With r2SCAN + SOC, we obtain for hexagonal Fe₃Ge₂ (P-6m2, #187) a magnetic anisotropy constant of -0.21 MJ/m³ and a magnetic anisotropy energy of -0.031 meV per magnetic atom.
With r²SCAN, we obtain for hexagonal AuLaZn (P-6m2, #187) a field gradient Vzz (Au) of 44.1 ×10²¹ V/m² and a field gradient's asymmetry (Au) of 0.00.
With r2SCAN with HSE06 band edges, we obtain for a H interstitial (Hᵢ) in scheelite-type BaO₄W (I4₁/a, #88) (at the allowed chemical potentials that minimize its formation energy) a formation energy with Fermi level at valence band top (charge +1) of -1.96 eV, a formation energy with Fermi level at valence band top (charge 0) of 2.83 eV and a formation energy with Fermi level at valence band top (charge -1) of 6.35 eV.
Calculations on a Hg vacancy (V_Hg) in orthorhombic Cd₂HgSeTe₂ (Cmc2₁, #36) with HSE yield a transition level above valence band (+2/0) of 0.23 eV.
With r2SCAN+rVV10, we obtain for Fm-3m NbN(100) on P-62m Pd2Si(10-10) a work of separation of 2.01 J/m², a shortest distance across of 2.22 Å and a contact potential of -1.59 eV.
With r2SCAN+rVV10, we obtain for monoclinic AuI₅Np (C2/c, #15) a field gradient Vzz (Au) of 31.0 ×10²¹ V/m², a field gradient's asymmetry (Au) of 0.55, a quadrupole coupling size (Au) of 410 MHz and a highest NQR line (Au) of 215 MHz.
With r²SCAN, we obtain for iridium-193 Mössbauer spectra of orthorhombic IrMoNi (Imm2, #44) a quadrupole splitting (Ir) of 1.58 mm/s, a field gradient Vzz (Ir) of 9.86 ×10²¹ V/m² and a field gradient's asymmetry (Ir) of 0.47.
With r²SCAN, we obtain for monoclinic IrSiZr₂ (P2₁/m, #11) a field gradient Vzz (Ir) of 13.9 ×10²¹ V/m², a field gradient's asymmetry (Ir) of 0.32, a quadrupole coupling size (Ir) of 275 MHz and a highest NQR line (Ir) of 140 MHz.
Calculations on Zr6IrZn (R-3) with r²SCAN yield a quadrupole coupling size (Ir) of 100 MHz and a highest NQR line (Ir) of 50.0 MHz.
Calculations on negative charge carriers (e⁻) in rhombohedral Cu₃STe₃V (R3m, #160) with HSE06 + SOC yield a highest power factor over relaxation time (300 K) of 27 ×10¹⁰ W/(m K² s), a highest power factor over relaxation time (600 K) of 43 ×10¹⁰ W/(m K² s) and a highest power factor over relaxation time (900 K) of 50 ×10¹⁰ W/(m K² s).
With r²SCAN, we obtain for CsCrP2S7 (C2) (at 300 K) a cubic forces at classical thermal displacements percent of harmonic of 17, a four phonon percent of heat carrying phonons scattering of 24 and a tunnelling percent of conductivity of 16.
With r²SCAN, we obtain for monoclinic Ca₂La₂N₃ (C2/m, #12) a volume of 20 Å³ per atom.
Calculations on monoclinic Eu₂O₁₀P₃ (Cm, #8) with HSE yield a calculated band gap of 0.2 eV.
Calculations on ScNbIr2Sb2 (Pmn21) with r2SCAN + SOC (remark: The undoped crystal's own electrons and holes change the coefficient by 10 μV/K or more up to 10¹⁸ per cm³ at 600 K and up to 10¹⁹ at 900 K, and the second set's often at heavier doping and lower temperature too. Those values, of which some even have their sign reversed, hang on the gap, and on giving electrons and holes the same relaxation time. HSE06 gives these bands a gap of 0.94 eV) yield a undoped Seebeck coefficient (300 K) of -34 μV/K.
Calculations on orthorhombic Ba₂P (Pnnm, #58) with r2SCAN+rVV10 yield a nearest neighbours (Ba–P) of 3.19 Å.
Calculations on orthorhombic BeKO₉P₃ (P2₁2₁2₁, #19) (at a temperature of 300 K) with r²SCAN yield a frequency below which heat is carried (50%) of 64 cm-1.
Calculations on orthorhombic EuI₃Tl (Cmcm, #63) with r2SCAN+U yield a Curie Weiss temperature of 0.86 K.
With r²SCAN, we obtain for Ca8ZnAl2 (C2/m) an electrons per atom (filled shells, Zn 3d) of 10, a band centre from the Fermi level (filled shells, Zn 3d) of -6.94 eV, an electrons per atom (filled shells, Al 3p) of 3.8 and a band centre from the Fermi level (filled shells, Al 3p) of -1.04 eV.
With HSE, we obtain for Nb replacing Sn (Nb_Sn) in CdI2-type Se₂Sn a transition level above valence band (0/-1) of 1.19 eV and a transition level below conduction band (0/-1) of 0.12 eV.
Calculations on monoclinic Cl₄I₃Rb₈ (C2/m, #12) with HSE yield a calculated least direct gap of 0.75 eV and a calculated band gap with spin-orbit coupling of 0.52 eV.
With r²SCAN, we obtain for the 197Au Mössbauer spectrum of Zr3Rh2AuAl3 (P-62m) a quadrupole splitting (Au) of 2.81 mm/s, a field gradient Vzz (Au) of 26.5 ×10²¹ V/m² and a field gradient's asymmetry (Au) of 0.00.
With r²SCAN, we obtain for iridium-193 Mössbauer spectra of hexagonal AsIrY (P-62m, #189) a quadrupole splitting (Ir) of -1.02 mm/s, a field gradient Vzz (Ir) of -6.59 ×10²¹ V/m² and a field gradient's asymmetry (Ir) of 0.12.
Calculations on V on Zn's site in Zn2VN3 (Cmc21) (in equilibrium with the phases into which the crystal would decompose) with r2SCAN with HSE06 band edges (remark: further charges may be stable) yield a formation energy with Fermi level in mid gap of 0.19 eV.
Calculations on Si replacing vanadium (Si_V) in tetragonal O₂₅Ta₉V (I-4, #82) (at the allowed chemical potentials that minimize its formation energy) with r2SCAN with HSE06 band edges (remark: further charges may be stable) yield a formation energy with Fermi level at valence band top (charge 0) of 1.40 eV and a formation energy with Fermi level at valence band top (charge -1) of 2.37 eV.